DFT results

cubic In2MgCa [Fm-3m] by r2SCAN meta-GGA -> volume 25.3 Å³ per atom
orthorhombic PdTi5 [Cmmm], +1% [100] uniaxial strain by MEAM (force field) -> volume 16.7 Å³ per atom
Ba6ZrSe5S3 [Fmm2] by MACE-MPA-0 (machine-learned potential) -> volume 36.2 Å³ per atom
LaYW2N6 [Amm2] by PET-OMAD-S (machine-learned potential) -> volume 14.3 Å³ per atom